| Crystal | Space group | System | Theory | Result |
|---|---|---|---|---|
| Nd2BiO2 | I4/mmm | - | r²SCAN | lowest plasma energy ħω_p over all polarisations 0.21 eV; ratio of the second-largest to the largest principal plasma energy 1; flat-surface absorptance averaged over the solar spectrum 49 %; visible light transmittance of a film 10 nm thick 94 %; plasmonic quality factor −ε_1/ε_2 at 633 nm 0.00; optical reflectance for 633 nm light 57 % |
| Cu3TiTe4 | P-43m | - | r2SCAN+rVV10 | lowest plasma energy ħω_p over all polarisations 2.42 eV; ratio of the second-largest to the largest principal plasma energy 1; flat-surface absorptance averaged over the solar spectrum 66 %; plasmonic quality factor −ε_1/ε_2 at 300 nm 0.00 |
| Sc4CP2 | Pbam | wavelength: 633, thickness: 10 | GGA-PBEsol | lowest plasma energy ħω_p over all polarisations 1.89 eV; ratio of the second-largest to the largest principal plasma energy 0.72; optical reflectance for 633 nm light 38 %; plasmonic quality factor −ε_1/ε_2 at 633 nm 0.00; lightness L* 68; CIELAB red–green component 0.00 |
| KNd2S3 | P63/mmc | - | r²SCAN | lowest plasma energy ħω_p over all polarisations 0.74 eV; ratio of the second-largest to the largest principal plasma energy 1; flat-surface absorptance averaged over the solar spectrum 64 %; visible light transmittance of a film 10 nm thick 90 %; plasmonic quality factor −ε_1/ε_2 at 633 nm 0.55; optical reflectance for 633 nm light 37 % |
| Y3Se2S | Immm | - | r²SCAN | lowest plasma energy ħω_p over all polarisations 3.68 eV; ratio of the second-largest to the largest principal plasma energy 0.88; flat-surface absorptance averaged over the solar spectrum 31 %; visible light transmittance of a film 10 nm thick 71 %; plasmonic quality factor −ε_1/ε_2 at 633 nm 1.91; optical reflectance for 633 nm light 74 % |
| YCI | C2/m | - | r²SCAN | lowest plasma energy ħω_p over all polarisations 0.60 eV; ratio of the second-largest to the largest principal plasma energy 0.64; flat-surface absorptance averaged over the solar spectrum 61 %; visible light transmittance of a film 10 nm thick 87 %; plasmonic quality factor −ε_1/ε_2 at 633 nm 0.00; optical reflectance for 633 nm light 33 % |
| half-Heusler MgCuSn | - | wavelength: 633, thickness: 10 | GGA-PBEsol | lowest plasma energy ħω_p over all polarisations 7.06 eV; ratio of the second-largest to the largest principal plasma energy 1; photon-energy span of the optically clear window above the lowest-lying plasmon mode 0.00 eV; optical reflectance for 633 nm light 20 %; plasmonic quality factor −ε_1/ε_2 at 633 nm 0.00; lightness L* 68 |
| Sc7Ga2Te2 | C2/m | wavelength: 633, thickness: 10 | r2SCAN+rVV10 | lowest plasma energy ħω_p over all polarisations 1.12 eV; ratio of the second-largest to the largest principal plasma energy 0.73; optical reflectance for 633 nm light 46 %; plasmonic quality factor −ε_1/ε_2 at 633 nm 0.00; lightness L* 72; CIELAB red–green component 0.00 |